First-principles data

| Formula | Case | Functional | Remark | Net Pt growth per cycle (100 °C) [atoms/nm²] | Net Si growth per cycle (100 °C) [atoms/nm²] | Net Pt growth per cycle (200 °C) [atoms/nm²] | Net Si growth per cycle (200 °C) [atoms/nm²] | Net Pt growth per cycle (300 °C) [atoms/nm²] | Net Si growth per cycle (300 °C) [atoms/nm²] |
|---|---|---|---|---|---|---|---|---|---|
| thermal ALD of PtSi on Si-terminated PtSi(011) (axes b < a < c) from Pt(MeCp)(CH3)3, then SiH3N(CH3)2 | doses: 10 Pa for 2 s then 100 Pa for 10 s, with 5 s purges | a mean-field microkinetic model on RPBE//rev-vdW-DF2 (worse than guessing on published processes) | this model missed its lab check; growth from the precursor alone may be false; the model has no sink for the precursor's carbon, so any that stays limits growth; saturation is unsure, as dense layers rebuild the surface; no growth of PtSi; that may be false, as this functional puts deposition too far uphill | 0.00 | 0.00 | 0.00 | 0.00 | 0.00 | 0.00 |